KInS2 (R-3m) by LDA → heat of formation -1.05 eV/atom
ScGaAl2N4 (Pm) by LDA (remark: doubtful: it includes the strain energy of another functional's geometry) → heat of formation -1.46 eV/atom
In4BP2Sb3 (R3m) by LDA → heat of formation 0.07 eV/atom
La2Zr2O5Te2 (I4/mmm) by PBEsol → heat of formation -2.92 eV/atom
ZrTa2Ge2Si4 (C222) by LDA (remark: doubtful: it includes the strain energy of another functional's geometry) → heat of formation -0.53 eV/atom
MgCuCd2Se4 (I-42m) by AM05 (remark: doubtful: it includes the strain energy of another functional's geometry) → heat of formation -0.55 eV/atom
calcium orthogermanate (Ca2GeO4) (Pbam) by r²SCAN → heat of formation -2.68 eV/atom
CoIr3Sb4S4 (R3) by PBEsol → heat of formation -0.51 eV/atom